Computed values

r2SCAN run on InBaO3 [Pm-3m, No. 221], neutral Ba vacancy (V_Ba), 35-atom host supercell finished: mean outward shift of the defect site's first shell of neighbours = 0.183 Å, largest shift of a host atom = 0.204 Å
PBEsol run on chalcopyrite CdSiAs2, Hf atom occupying a Cd lattice site (Hf_Cd), substitution level 1/10 finished: theoretical widest gap near the Fermi level = 0.729 eV, theoretical gap between filled and empty levels = 0.000 eV [measured: undoped CdSiAs2 (I-42d): band gap 1.6 eV]
r2SCAN run on La4Zn4Al3In [Pm] finished: density = 5.920 g/cm³, mean distance to the nearest neighbour = 2.844 Å, lattice constant a = 7.752 Å, lattice constant b = 4.698 Å, lattice constant c = 7.804 Å, β of the conventional cell = 91.26 °
HSE06 run on Bi4Ge3O12 [I-43d], Pd substituting for Ge, 1 in 6 finished: theoretical gap between filled and empty levels = 1.473 eV, net spin moment of the cell = 2 μB, largest spin moment on one atom = 0.743 μB